Calculated properties

* Re2Se3S in P-1: r2SCAN+rVV10 ρ 8.72 g/cm3, E_compound − E_competing phases -4 meV atom⁻¹, E_coh 5.05 eV per atom
* SrPd2AuGa2 in Imma: r2SCAN meta-GGA ρ 9.22 g/cm3, E_coh 3.90 eV per atom, electronic density of states at the Fermi level N(E_F) 0.30 per eV per atom
* Ni3In in Pm-3m: GGA-PBEsol ρ 9.67 g/cm3, electronic density of states at the Fermi level N(E_F) 1.02 per eV per atom
* Cs4Au4Hg in P-3m1: GGA-PBE ρ 5.06 g/cm3, E_compound − E_competing phases 58 meV atom⁻¹, E_coh 1.94 eV per atom
* MgFe2F7 in P1: r2SCAN+U ρ 3.82 g/cm3, E_compound − E_competing phases 27 meV atom⁻¹
* ZnTe (zinc telluride): r2SCAN+rVV10 ρ 5.70 g/cm3, E_compound − E_competing phases -363 meV atom⁻¹, E_coh 2.63 eV per atom; vs observed: density = 5.636 g/cm³ (zincblende), cohesive energy = 109 kcal/mol
* Tl3La2Cl15 in R32: r2SCAN+rVV10 ρ 2.19 g/cm3, E_compound − E_competing phases 140 meV atom⁻¹, E_coh 3.33 eV per atom
* KAgH2 in I4/mcm: r2SCAN+rVV10 ρ 3.77 g/cm3, E_compound − E_competing phases 46 meV atom⁻¹, E_coh 2.30 eV per atom
* K3NaH4 in Pm-3m: r2SCAN meta-GGA ρ 1.45 g/cm3, E_compound − E_competing phases 39 meV atom⁻¹, E_coh 1.87 eV per atom
* NaTi2VO6 in Amm2: r2SCAN meta-GGA ρ 3.60 g/cm3, E_compound − E_competing phases 42 meV atom⁻¹, E_coh 6.15 eV per atom
* Dy2OS2 in P21/c: r2SCAN meta-GGA ρ 7.02 g/cm3, E_compound − E_competing phases 9 meV atom⁻¹
* LiTi2B5C in Amm2: r2SCAN meta-GGA ρ 3.79 g/cm3, E_compound − E_competing phases 190 meV atom⁻¹, E_coh 6.20 eV per atom, electronic density of states at the Fermi level N(E_F) 0.19 per eV per atom